Computed values

Formula, System, Method, Remark, Result
"Si(100)-(2×1):H, one H per surface dimer atom", "reaction Si-H* + AlCl3 → Si-AlCl2* + HCl (ligand exchange on a hydrogen-ended surface), 1.18 nm² cell", HSE06-D3(BJ)//r²SCAN+rVV10, not checked against measurements, "E_ads of the unreacted molecule (negative = bound) -0.89 eV; energy change on going from the separated reactants to the separated products 0.71 eV; E_rxn with the gaseous product still adsorbed, relative to the separated reactants 0.13 eV; desorption energy E_des (gaseous product) 0.59 eV"
"hydroxylated wurtzite ZnO(10-10), with 3.0 terminal OH, 3.0 bridging OH and 3.0 H2O per nm²", "reaction O-H* + ZrCl4 → O-ZrCl3* + HCl (first ligand exchange), 1.34 nm² cell", r²SCAN+rVV10, not checked against measurements; other bonds change too, "E_ads of the unreacted molecule (negative = bound) -2.27 eV; energy change on going from the separated reactants to the separated products -1.03 eV; E_rxn with the gaseous product still adsorbed, relative to the separated reactants -1.11 eV; desorption energy E_des (gaseous product) 0.08 eV"
F-terminated α-Al2O3(0001) (15.3 F/nm²), "ligand transfer F* + SiCl4 → Cl* + SiFCl3, which hands Cl to a top Al atom (originally bonded to 3 O and 3 F), 1.37 nm² cell", HSE06-D3(BJ)//r²SCAN+rVV10, not checked against measurements, "adsorption energy E_ads prior to reaction, with negative values for exothermic adsorption -0.44 eV; energy of reaction from isolated reactants to desorbed products, with the surface in its most stable structure found 0.52 eV"
H-covered Ge(111) with one adatom bound to each topmost Ge, "etch step (*Ge)3GeH + HBr(g) → (*Ge)2GeHBr + *GeH (HBr breaking the Ge-Ge back bond), 1.25 nm² cell", rev-vdW-DF2//r²SCAN+rVV10, not checked against measurements, adsorption energy ΔE_ads of the unreacted species (more negative = more strongly bound) -0.16 eV; ΔE_rxn from isolated reactants to product 0.20 eV